Calculated properties

## hexagonal TaW$_3$Se$_8$ (tantalum tungsten selenide) (P$\bar{6}$m2, no. 187), biaxially strained by -1.6% in the (0001) plane
LDA results
average DOS within approximately ±0.4 eV of the Fermi level: 0.230 states/eV per atom

## AuCu3-type PuAl$_3$
PBEsol results
average DOS within approximately ±0.4 eV of the Fermi level: 1.075 states/eV per atom
Hill-averaged shear modulus G$_H$: 68.84 GPa
modulus of elasticity (Hill average): 163.3 GPa
largest local spin magnetic moment μ$_{spin}$: 4.832 μ_B
ν$_{VRH}$: 0.186
polycrystalline longitudinal elastic wave velocity v$_l$: 4.963 km s⁻¹